## TiWMoSe₆ in P3m1
r²SCAN+rVV10 results
calculated band gap: 0.00 eV

## In₅Ga₃Te₄Se₄ in P3m1, -1.5% biaxial strain in the (0001) plane
MACE-MPA-0+D3(BJ) (machine-learned potential) results
elastic strain energy: 3.007 meV atom⁻¹
mean in-plane normal stress in the tension-positive convention: -1.073 GPa

## Hf₃Rh in Cmcm
r²SCAN results
elastic Debye temperature θD: 204.3 K

## SrFeSb₂O₆ in R3, on the lattice of CaFeSb2O6
MACE-MPA-0 (machine-learned potential) results
B0: 89 GPa

## AgZnGaS₃ in Cm, -2% biaxial strain in the (001) plane
r²SCANh results
calculated band gap: 1.92 eV

## CsNaZn₂P₂ in P4mm
GGA-PBEsol results
calculated band gap: 0.56 eV

## NbRuCoPt in Pmmm
HSE results
DOS within ~0.2 eV of EF: 0.276 states/eV per atom
⟨vF⟩: 6.750 10⁵ m/s

## Ti2Si2O7 in C2/m
vdW-DF results
calculated band gap: 0.00 eV